Simulation summary

Formula & System & Method & Bond length d(Au–N) to the ligand's ring donor atom [Å] & Au–O(water) bond distance [Å] \\
\hline
aqueous species Au(C$_{3}$H$_{4}$N$_{2}$)$_{2}$(H$_{2}$O)$_{2}$³⁺ & square planar, singlet, ligand bound by 2 ring N, protonated at ring N ×2; ligand, in any protonation state: pyrazole & B3LYP-D4/C-PCM with no outer waters & 1.981 & 2.047 \\